| formula | case | functional | remark | ²H quadrupole coupling C_Q (eQV_zz/h) [MHz] | quadrupolar asymmetry parameter ηQ |
|---|---|---|---|---|---|
| low-density a-InGaZnO4 (ρ = 5.53 g/cm³) | H atom (of a hydroxyl; nearest O at 0.976 and 2.13 Å; its O has Ga at 1.95 Å (which has 4 O), Ga at 2.17 Å (5 O), Zn at 2.20 Å (5 O)) at interstitial H (charge +1; as a hydroxyl; nearest metals Ga at 2.4 Å, Ga at 2.6 Å, Zn at 2.6 Å, Zn at 2.9 Å and Ga at 3.0 Å) | HSE06 on r2SCAN geometries | such values missed their lab check, which had only other elements; a learned potential made the glass | 0.269 | 0.04 |